Calculations on bulk InSb (F-43m) in which 3.12% of the indium sites are occupied by lead (impurity density 4.5×10²⁰ cm⁻³) (periodically repeated neutral dopants, r2SCAN+rVV10 lattice constants of the pristine host, site symmetry -43m) with r2SCAN (remark: not checked against measurements) yield an interatomic distance from Pb averaged over its first nearest neighbors (1NN) of 2.951 Å, a deviation of the lead position from the ideal site of 0.00 Å and a mean undoped-host bond length at the substitution site of 2.824 Å.